Simulation summary

Within RPBE at r2SCAN's lattice, the Si-Zn pair (Si_Ga–Zn_Ga) in CuAu-type GaInAs₂ (In/Ga ordered on alternating (001) planes (real alloy mostly random), charge state 0, Cs symmetry) is found to have a mean distance from Si to 4 As neighbours (for the defect's Si, 64-site cell, one k-point) of 2.403 Å.